DFT results

compound & system & functional & remark & result \\
\hline
silanol-terminated SiO2 (α-cristobalite, (101) face) with 4.9 single ≡Si–OH sites per nm² & Ni atom (in H3N2Ni; bonded to 2 N, and to 2 O of the surface) of the adsorbed product of the step O-Ni(acac)* + N2H4 → O-Ni(NHNH2)* + Hacac (earlier: Ni(acac)2 binds at O-H and loses acac as Hacac), coverage 0.61 per nm² & HSE06 ΔSCF on r2SCAN+rVV10 geometries & its lab check passed, but had no case like this; its calibration, in a metal, may not carry over; the product may have lower forms; less sure, as electrons probably drifted into a level that the hole pulls down; functionals disagree widely; less sure for a transition metal in a compound & E_B(Ni 2p3/2) (adsorbate-free surface E_vac = 0, calibrated to one experimental line) 861.17 eV \\
bare Ni(111) & surface Ni atom (bonded to H and 9 Ni; level with the adsorbate-free surface's top heavy atom; one of 4 alike) beside the adsorbed product of the step H2 → H* + H* (H2 dissociates at a bond to H), coverage 1.20 per nm² & r2SCAN ΔSCF on r2SCAN+rVV10 geometries & its calibration, in a metal, may not carry over; the product may have lower forms; about the mean of a spin-split line & Ni 2p3/2 binding energy (referenced to the Fermi level, calibrated to one measured line) 851.93 eV \\
clean NiSi(010) slab (Miller indices referred to the Pnma cell with b shortest) & surface Ni atom (bonded to H and 3 Si, and to Si of the adsorbate; 0.2 Å above the adsorbate-free surface's top heavy atom) beside intact adsorbed SiH2, coverage 0.89 per nm² & r2SCAN ΔSCF on r2SCAN+rVV10 geometries & its lab check passed, but had no case like this; the thin slab distorts; the surface is metastable, as it has a lower form; its calibration, in a metal, may not carry over; at best metastable, as a reacted form is lower; a bond of the surface opens & Ni 2p3/2 binding energy (referenced to the Fermi level, calibrated to one measured line) 852.84 eV \\